Computed values

With r2SCAN-D4/SMD//B3LYP-D4, we obtain for NH3-facilitated water attack on cluster-modeled SiCN (Si(CH3)(NH2)2-NHSiH3) with Si-N bond rupture in an aqueous medium (3 additional explicit water molecules, 1 M etchant, associative mechanism) (remark: this method missed its lab check; in ωB97M-V/SMD it lies below a neighboring minimum, so is no barrier from that side) a G_rel of the Si–O bond-forming, H-transfer transition state TS1 (25 °C, zero at separated reactants) of 61.6 kJ/mol, a Gibbs free energy change from the isolated reactants to the second transition state (hydrogen transfer) at 25 °C of 58.7 kJ/mol, a ΔG(TS3, H transfer) vs. separated reactants at 25 °C of 28.8 kJ/mol, a fourth transition-state free energy with respect to infinitely separated reactants (hydrogen transfer, 25 °C) of 23.6 kJ/mol and a relative Gibbs energy of transition state 5 (Si–N scission, 25 °C, separated reactants = 0) of 17.2 kJ/mol.
Calculations on a Ga atom (bonded to 5 O; 3.84 Å from the defect) at an O vacancy (charge 0; the missing O was bonded to 1 Ga and 2 Zn; nearest metals Zn at 1.5 Å, Ga at 1.7 Å, Zn at 1.9 Å, Ga at 3.2 Å and In at 3.6 Å) in amorphous InGaZnO_x (In/Ga/Zn molar ratio 1/4/1) with DFT (r2SCAN) (remark: such values missed their lab check; a learned potential made the glass; includes a lasting rearrangement of the glass) yield a C_Q(⁷¹Ga) of -10.7 MHz and an electric-field-gradient (EFG) asymmetry η of 0.63.
With r2SCAN+rVV10, we obtain for the band of the Si-N stretch of NH2 bonded to Si (2 modes per cell) at the reacting site after the step N-H* + Mo(NtBu)2(NMe2)2 → N-Mo(NtBu)2(NMe2)* + HNMe2 on β-Si3N4(0001) with 6.0 NH2/nm² and 6.0 NH/nm² (in-plane cell area of 1.5 nm²) (remark: not checked against measurements; the product may have lower forms) an I_IR per cell (E ⊥ surface) of 0.0 km/mol.
With r2SCAN ΔSCF on r2SCAN+rVV10 geometries, we obtain for a surface As atom (bonded to H and 3 Ga; 0.3 Å below the adsorbate-free surface's top heavy atom) beside the adsorbed product of the step NH3 → NH2* + H* (NH3 dissociates at a bond to H) on bare GaAs(110) (coverage 0.74 per nm²) (remark: its lab check passed, but had no case like this; its calibration, in a metal, may not carry over; the product may have lower forms) an As 3d5/2 core-level binding energy (CLBE, from the surface's pre-adsorption vacuum level, aligned to one measured peak) of 46.30 eV.
Calculations on the reaction Ir(EtCp)(chd)* → Ir(chd)* + (EtCp)* on Ir(111) precovered with 7.4 O per nm² (1.61 nm² cell, chd: 1,3-cyclohexadiene) with r2SCAN+rVV10//rev-vdW-DF2 (remark: the same calculation in rev-vdW-DF2 missed its lab check on clean surfaces' barriers; only an estimate, as no saddle converged; it binds differently on the clean surface; the clean surface's value is doubtful) yield a transition-state destabilisation relative to the clean surface, both energies referenced to the gas (positive = less stable) of 0.45 eV.
Calculations on the removal of one surface atom as PdCl2(g) on initially bare Pd(111), after adsorbing 15.3 Cl per nm² (0.79 nm² cell) with rev-vdW-DF2//r2SCAN+rVV10 (remark: not checked against measurements; a rebuilt layer, which a real surface needn't reach; an upper bound; its electronic state is in doubt; r2SCAN+rVV10's magnetism here may be an artefact) yield a removal energy at the easiest site found, with any ligands taken from the surface of 3.56 eV.
With DFT (r2SCAN), we obtain for decohesion at a (100) layer of titanium atoms substituting for molybdenum in cubic molybdenum (Mo) (Im-3m) (2.52 Ti atoms/nm² (1 per 4 primitive surface cells), charge-neutral supercell, cleaved between atomic layers 1.58 Å apart) (remark: r2SCAN probably overstates the clean faces' magnetism) a cleavage stress σ at an opening of 0.25 Å (unrelaxed) of 31.2 GPa, a cleavage stress σ at an opening of 0.45 Å (unrelaxed) of 41.1 GPa, a cleavage stress σ at an opening of 0.6 Å (unrelaxed) of 42.9 GPa, a cleavage stress σ at an opening of 0.65 Å (unrelaxed) of 42.8 GPa, a cleavage stress σ at an opening of 0.9 Å (unrelaxed) of 39.3 GPa and a cleavage stress σ at an opening of 1.4 Å (unrelaxed) of 27.6 GPa.
With r2SCAN molecular dynamics, we obtain for the recoil ejection of GeF2 from the surface of initially bare Ge(100), with buckled dimers (p(2×2)), then modified (added HF: 6.3 per nm²) (kick along the outward normal to the group GeF2 as a whole, which has 2 Ge-Ge bonds to the surface and whose Ge lies 3.38 Å below the highest atom, 1.28 nm² cell at 0 K, one trajectory after a recoil of 3.928 eV) a magnetic moment enclosed by the atom-centred spheres of the GeF2 at a simulation time of 391.3 fs of 0.00 μB, a magnetic moment enclosed by the atom-centred spheres of the GeF2 at a simulation time of 470.8 fs of 0.00 μB and a magnetic moment enclosed by the atom-centred spheres of the GeF2 at a simulation time of 557.8 fs of 0.00 μB.
With RPBE on rescaled r2SCAN geometries, we obtain for an isolated 5.08 nm thick (100) slab of cubic titanium nitride (TiN) (Fm-3m) (conduction along [011] at 300 K, 24 atomic planes thick) (remark: not checked against measurements) a Sharvin conductance per unit width of 78.8 G₀/nm, a Sharvin conductance per unit area of 1.19 ×10¹⁵ S/m², a ballistic conductance per unit area relative to bulk of 0.968 and a σ/σ_bulk (same constant τ) of 0.928.
Calculations on a complex of a Zn substitutional on Al and a Zn substitutional on Al in w-aluminum nitride (charge +1, spin 3/2, about Cs symmetry, nucleus: Al with 4 N at 1.87 to 1.91 Å, 1.91 Å from the atom with the most spin, mean of 2 alike, the higher in isotropic coupling's size of 2 such) with r2SCAN on HSE06 geometries (remark: the isotropic part lacks core polarization) yield a ²⁷Al Fermi contact coupling A_iso of -7.40 MHz and a b(²⁷Al) = (A_∥ − A_iso)/2 of 0.32 MHz.
Calculations on CH3CH2I* → CH2CH2I* + H* on Rh(111) with 1.3 hfac ligands per nm² preadsorbed (1.57 nm² cell, hfac: hexafluoroacetylacetonate) with rev-vdW-DF2 (remark: this method missed its lab check on clean surfaces' barriers; any barrier to entering the layer is left out; further bonds break past the saddle) yield an apparent activation energy relative to the gas-phase reactant of -0.83 eV.
With HISS, we obtain for a Mn substitutional on Hf in tetragonal hafnium silicate (HfSiO4) (I4_1/amd) (total magnetic moment 5 μB for q = +2 and 4 μB for q = +1) (remark: the spin is unsure) a ΔQ (+2/+1) of 5.24 amu^½ Å and a largest atomic displacement between the +2 and +1 charge states of 0.80 angstrom.